Calculated properties

CaAg4Zn in Pmma by r²SCAN => reflectivity (450 nm) 75 %, reflectivity (550 nm) 81 %, reflectivity (633 nm) 83 %, reflectivity (650 nm) 83 %
La3Pd4Au2 in C2/m by r²SCAN => reflectivity (450 nm) 47 %, reflectivity (550 nm) 45 %, reflectivity (633 nm) 44 %, reflectivity (650 nm) 44 %
Mg₄In₁₅Sn in P4/mmm, tetragonal by r²SCAN => reflectivity (450 nm) 90 %, reflectivity (550 nm) 90 %, reflectivity (633 nm) 91 %, reflectivity (650 nm) 91 %
Ba₂IrGa₃ in P6₃/mmc, hexagonal by r²SCAN => reflectivity (450 nm) 44 %, reflectivity (550 nm) 42 %, reflectivity (633 nm) 47 %, reflectivity (650 nm) 46 %
Sc₃Ni₂CuAl₃ in P-62m, hexagonal by r²SCAN => reflectivity (450 nm) 55 %, reflectivity (550 nm) 58 %, reflectivity (633 nm) 56 %, reflectivity (650 nm) 55 %
BiSc₂O₂ in I4/mmm, tetragonal by r²SCAN => reflectivity (450 nm) 32 %, reflectivity (550 nm) 33 %, reflectivity (633 nm) 25 %, reflectivity (650 nm) 23 %
Ba₂Pd₂Au₁₅ in R-3m, rhombohedral by r²SCAN => reflectivity (450 nm) 46 %, reflectivity (550 nm) 56 %, reflectivity (633 nm) 60 %, reflectivity (650 nm) 60 %
Co₃IrSe₈ in C2/m, monoclinic by r2SCAN+rVV10 => reflectivity (450 nm) 47 %, reflectivity (550 nm) 48 %, reflectivity (633 nm) 47 %, reflectivity (650 nm) 46 %
Ti2Ta3B6 in Cmmm by r²SCAN => reflectivity (450 nm) 49 %, reflectivity (550 nm) 51 %, reflectivity (633 nm) 55 %, reflectivity (650 nm) 55 %
Ca3Au2In9 in Immm by r²SCAN => reflectivity (450 nm) 67 %, reflectivity (550 nm) 66 %, reflectivity (633 nm) 65 %, reflectivity (650 nm) 66 %
IrGa2Al in Cmcm by r²SCAN => reflectivity (450 nm) 46 %, reflectivity (550 nm) 47 %, reflectivity (633 nm) 45 %, reflectivity (650 nm) 44 %
La₂Mg₃Ag in Pmm2, orthorhombic by r²SCAN => reflectivity (450 nm) 57 %, reflectivity (550 nm) 69 %, reflectivity (633 nm) 68 %, reflectivity (650 nm) 67 %
Sr2Pd3Al4Ge in P-4m2 by r²SCAN => reflectivity (450 nm) 60 %, reflectivity (550 nm) 69 %, reflectivity (633 nm) 70 %, reflectivity (650 nm) 70 %
GdCu4Au in F-43m by r²SCAN => reflectivity (450 nm) 55 %, reflectivity (550 nm) 54 %, reflectivity (633 nm) 45 %, reflectivity (650 nm) 43 %
CaLa₂Y₂ in R-3m, rhombohedral by r²SCAN => reflectivity (450 nm) 61 %, reflectivity (550 nm) 59 %, reflectivity (633 nm) 59 %, reflectivity (650 nm) 59 %
A15 Ta3Au in Pm-3n by r²SCAN => reflectivity (450 nm) 58 %, reflectivity (550 nm) 63 %, reflectivity (633 nm) 61 %, reflectivity (650 nm) 61 %
Sr2Ag6Zn3 in R-3c by r²SCAN => reflectivity (450 nm) 71 %, reflectivity (550 nm) 72 %, reflectivity (633 nm) 73 %, reflectivity (650 nm) 74 %
SnMo₆Se₈ Chevrel phase by r²SCAN => reflectivity (450 nm) 44 %, reflectivity (550 nm) 41 %, reflectivity (633 nm) 43 %, reflectivity (650 nm) 42 %
Pt₂B in Fm-3m, cubic by r²SCAN => reflectivity (450 nm) 58 %, reflectivity (550 nm) 56 %, reflectivity (633 nm) 54 %, reflectivity (650 nm) 55 %
MgRhSn in P4/nmm by r²SCAN => reflectivity (450 nm) 43 %, reflectivity (550 nm) 53 %, reflectivity (633 nm) 54 %, reflectivity (650 nm) 54 %
La6Pt13In4 in Im-3m by r²SCAN => reflectivity (450 nm) 47 %, reflectivity (550 nm) 48 %, reflectivity (633 nm) 54 %, reflectivity (650 nm) 54 %
Sc4MgPd5 in P4/mmm by r²SCAN => reflectivity (450 nm) 27 %, reflectivity (550 nm) 46 %, reflectivity (633 nm) 64 %, reflectivity (650 nm) 66 %
Heusler Li₂CaSn by r²SCAN => reflectivity (450 nm) 46 %, reflectivity (550 nm) 44 %, reflectivity (633 nm) 41 %, reflectivity (650 nm) 41 %
CaYPt2 in P4/mmm by r²SCAN => reflectivity (450 nm) 47 %, reflectivity (550 nm) 61 %, reflectivity (633 nm) 68 %, reflectivity (650 nm) 68 %
LaRhPtGa₂ in P4/nmm, tetragonal by r²SCAN => reflectivity (450 nm) 54 %, reflectivity (550 nm) 51 %, reflectivity (633 nm) 47 %, reflectivity (650 nm) 49 %
Ca₆AuIn₅ in Cmmm, orthorhombic by r²SCAN => reflectivity (450 nm) 54 %, reflectivity (550 nm) 59 %, reflectivity (633 nm) 63 %, reflectivity (650 nm) 64 %
HfAu₂Zn in P6₃/mmc, hexagonal by r²SCAN => reflectivity (450 nm) 48 %, reflectivity (550 nm) 44 %, reflectivity (633 nm) 41 %, reflectivity (650 nm) 40 %
Sr₂BiSb₂ in Immm, orthorhombic by r2SCAN+rVV10 => reflectivity (450 nm) 50 %, reflectivity (550 nm) 49 %, reflectivity (633 nm) 48 %, reflectivity (650 nm) 47 %
BaPtCuSb2 in P4/nmm by r²SCAN => reflectivity (450 nm) 40 %, reflectivity (550 nm) 36 %, reflectivity (633 nm) 34 %, reflectivity (650 nm) 36 %
Nb₄ZnGe in P4/mcc, tetragonal by r²SCAN => reflectivity (450 nm) 53 %, reflectivity (550 nm) 56 %, reflectivity (633 nm) 59 %, reflectivity (650 nm) 59 %
ScFeIr in Imma, orthorhombic by r²SCAN => reflectivity (450 nm) 55 %, reflectivity (550 nm) 56 %, reflectivity (633 nm) 57 %, reflectivity (650 nm) 57 %
ZrTaIr₂ in Pmma, orthorhombic by r²SCAN => reflectivity (450 nm) 51 %, reflectivity (550 nm) 53 %, reflectivity (633 nm) 54 %, reflectivity (650 nm) 53 %